Simulation summary

Formula & Case & Method & Remark & Molecular adsorption energy (negative if bound) [eV] \\
\hline
clean (110) surface of tungsten & H2 adsorbed on a full inhibitor layer of methanesulfonic acid (bound by MeSO3H → CH3SO3* + ½ H2; 6.1 per nm²), A = 1.48 nm² per cell & r²SCAN+rVV10 & this method missed its lab check on layers' densities and losses & -0.08 \\
amorphous SiO2 with 4.1 OH per nm² & bis(ethylcyclopentadienyl)ruthenium adsorbed on a full inhibitor layer of butanoic acid (bound by nPrCOOH + OH* → C4H7O2* + H2O; 3.4 per nm²), 1.45 nm² cell & rev-vdW-DF2//r²SCAN+rVV10 & not checked against measurements; one patch of a glass that a learned potential made; the slab has a lower form & -0.80 \\
bare Ru(0001) & H2O adsorbed on a full inhibitor layer of acetylacetone (enol) (bound by Hacac → C5H7O2* + ½ H2; 2.5 per nm²), 1.57 nm² cell & RPBE//r²SCAN+rVV10 & r2SCAN+rVV10 missed its lab check on layers' densities and losses & 0.33 \\
a-Si$_{3}$N$_{4}$ slab terminated by NH$_{2}$ (4.3 nm⁻²) and NH (4.3 nm⁻²) & MoO2Cl2 adsorbed on a full inhibitor layer of benzoic acid (bound by PhCOOH + NH2* → C7H5O2* + NH3; 4.3 per nm²), A = 1.16 nm² per cell & r²SCAN+rVV10 & not checked against measurements; one patch of a glass that a learned potential made; the slab has a lower form & -0.42 \\
amorphous Al$_{2}$O$_{3}$ with 7.2 OH/nm² & tricarbonyl(cycloheptatriene)molybdenum adsorbed on a full inhibitor layer of (dimethylamino)trimethylsilane (bound by SiMe3(NMe2) + H* → SiC3H9* + C2H7N; 2.7 per nm²), less one molecule per cell,, A = 1.11 nm² per cell & HSE06-D3(BJ)//r²SCAN+rVV10 & not checked against measurements; one patch of a glass that a learned potential made; the slab has a lower form & -1.03 \\
bare TiN(100) surface & bis(ethylbenzene)molybdenum adsorbed on a full inhibitor layer of trimethoxy(propyl)silane (bound by Si(nPr)(OMe)3 → SiC5H13O2* + CH3O*; 1.7 per nm²), less one molecule per cell,, A = 1.78 nm² per cell & optB88-vdW//r²SCAN+rVV10 & not checked against measurements; its electronic state is in doubt & -1.17 \\